formula, system, theory, remark, result
diffusion of hydrogen along the Σ5 (210)[001] symmetrical tilt grain boundary in body-centered cubic molybdenum, -, DFT-PBEsol, the same calculation in r2SCAN missed its lab check, barrier to interstitial diffusion of H along [001] 0.35 eV; barrier to interstitial diffusion of H along [1-20] 0.81 eV
"adsorbed CH on tetragonal WSi₂(112) (Si termination, 4.8 Cl/nm² preadsorbed)", 1.24 nm² cell, r2SCAN+rVV10//rev-vdW-DF2, the same calculation in rev-vdW-DF2 missed its lab check on clean surfaces, E_form using CH₄ gas and H₂ gas as references 0.92 eV
4H-SiC, "Si–F defect pair (Si_C–Fᵢ), on the hexagonal site of C, net spin 1 μB at charge 0 and 0 μB at charge -1", DFT (r2SCAN), one charge is never the lowest (negative U); such values missed their lab check, emission FWHM at 0 K for electron capture in charge state 0 0.44 eV
polar orthorhombic (Pca21) Hf0.5Zr0.5O2 with Mg on 3.12% of the cation sites and W on 3.12% of the cation sites, "stress-free, one quasi-random Hf15Zr15MgWO64 cell, lowest unconstrained path found for polarization reversal in 32 formula units", r2SCAN+rVV10, -, transition-state cell volume normalized per cation site 33.29 Å³; calculated bandgap energy (at the transition state) 3.16 eV
Al(N(CH3)3) adsorbed on Al/Cu-terminated θ-CuAl2(101), -, r2SCAN+rVV10//rev-vdW-DF2, the same calculation in rev-vdW-DF2 missed its lab check, "energy of formation from Al(s), CH₄(g), NH₃(g) and H₂(g) 1.59 eV"
hydroxylated monoclinic ZrO₂ (-111) facet with 4.5 μ-OH groups per nm², "S atom (bonded to H and C, and to Zr of the surface; donating an H bond to O) of intact adsorbed MeSH, coverage 0.75 per nm²", HSE06 ΔSCF on r2SCAN+rVV10 geometries, "its lab check passed, but had no case like this; at best metastable, as a reacted form is lower", "S 2p3/2 binding energy (referenced to the vacuum level of the adsorbate-free surface, calibrated to one measured line) 168.60 eV"
AlN, "Sc–vacancy defect pair (ScAl–VN), charge +2, spin 1/2, about Cs symmetry, nucleus: N with 4 Al at 1.84 to 1.93 Å, 3.55 Å from the atom with the most spin, mean of 2 alike", PBEsol on HSE06 geometries, -, isotropic part of the nitrogen-14 hyperfine tensor 5.14 MHz; axial part b of the ¹⁴N hyperfine interaction (A∥ = a_iso + 2b) 1.03 MHz; ¹⁴N NQCC 0.59 MHz; Voronoi spin population of the atom 0.022 electrons
reaction SiI* + H* → HI* + Si* on Si-terminated TaSi2(10-12) precovered with 7.9 Si per nm², 1.53 nm² cell, RPBE//rev-vdW-DF2, the clean surface's value is doubtful, "transition-state destabilisation relative to the clean surface, both energies referenced to the gas (positive = less stable) 0.15 eV"